DFT results

| formula | symmetry | case | method | remark | result |
|---|---|---|---|---|---|
| H4MnO2Cl2 | C2/m | Se substituting for Cl, 1 in 8 | r²SCAN | not the ground state | total spin magnetic moment of the cell 19 μ_B; largest atomic spin magnetic moment 4.549 μ_B |
| YScSi2O7 | C2 | N_O defect (site 4 of 4), x_N = 14.3% | PBEsol | - | total spin magnetic moment of the cell 1 μ_B |
| Y3Al2InN6 | P31m | O_N defect (next to 1 In and 3 Y), x_O = 16.7% | LDA | doubtful: the moment doesn't fit the electron count, so bands are partly filled on this k-mesh | total spin magnetic moment of the cell 0.632 μ_B; largest atomic spin magnetic moment 0.083 μ_B |
| Al7P2As5 | R3m | Ge substituting for Al (site 5 of 7), 14.3% Ge | vdW-DF-cx | doubtful | total spin magnetic moment of the cell 0.127 μ_B; largest atomic spin magnetic moment 0.066 μ_B |
| CdHgZnS3 | P3m1 | Mn_Zn defect, at a (0001) biaxial strain of +2% (ordered structure's axes), site fraction 1/4 | r²SCAN | - | total spin magnetic moment of the cell 5 μ_B; largest atomic spin magnetic moment 4.308 μ_B |
| carbon | - | Li_C defect in a sheet, x_Li = 1.39% | r²SCAN+rVV10 | doubtful: the moment doesn't fit the electron count, so bands are partly filled on this k-mesh | total spin magnetic moment of the cell 2 μ_B; largest atomic spin magnetic moment 0.238 μ_B |
| vacancy-ordered double perovskite Rb2SnCl6 | Fm-3m | neutral Sn vacancy, 36-atom cell | PBEsol | doubtful: the run may have ended in a false, metastable or unconverged electronic or spin state | total spin magnetic moment of the cell 4.002 μ_B; largest atomic spin magnetic moment 0.631 μ_B |
| In2GaAlO6 | P-6m2 | P_O defect (next to 3 Ga), x_P = 4.17% | PBEsol | doubtful: the moment doesn't fit the electron count, so bands are partly filled on this k-mesh | total spin magnetic moment of the cell 0.876 μ_B; largest atomic spin magnetic moment 0.247 μ_B |
| beta-AlGaO3 | C2/m | Zn substituting for Al, 25% Zn | PBE | - | total spin magnetic moment of the cell 1 μ_B; largest atomic spin magnetic moment 0.179 μ_B |
| K2NiO2 | I4/mmm | P substituting for O, under -1% of biaxial strain in the (001) plane, 1 in 10 | r²SCAN | - | total spin magnetic moment of the cell 9 μ_B; largest atomic spin magnetic moment 1.308 μ_B |
| Sn4Ge3Si5 | Cm | V_Si (q = 0) defect (site 1 of 5), 36 atoms per supercell | PBEsol | doubtful | total spin magnetic moment of the cell 0.147 μ_B; largest atomic spin magnetic moment 0.013 μ_B |
| zincblende magnesium selenide | - | V_Mg (q = 0) defect, 32 atoms per supercell | r²SCAN | - | total spin magnetic moment of the cell 2 μ_B; largest atomic spin magnetic moment 0.248 μ_B |
| Sr2HfSnO6 | C2/m | Al_Sn defect, 1-in-4 replacement | PBEsol | doubtful: the moment doesn't fit the electron count, so bands are partly filled on this k-mesh | total spin magnetic moment of the cell 0.779 μ_B; largest atomic spin magnetic moment 0.108 μ_B |
| ordered InP0.4As0.6 | Cm | V_As (q = 0) defect (site 2 of 3), 30 atoms per supercell | HSE03 | doubtful | total spin magnetic moment of the cell 0.971 μ_B |
| BaSrCa2N2Cl2 | R3m | Se substituting for Cl (next to 3 Ca and 3 Sr), 1 in 8 | PBE | - | total spin magnetic moment of the cell 1 μ_B; largest atomic spin magnetic moment 0.267 μ_B |
| ordered Ge1.5Si1.5N4 | P-6 | In_Ge defect, 1-in-6 replacement | AM05 | doubtful: the moment doesn't fit the electron count, so bands are partly filled on this k-mesh | total spin magnetic moment of the cell 0.795 μ_B; largest atomic spin magnetic moment 0.183 μ_B |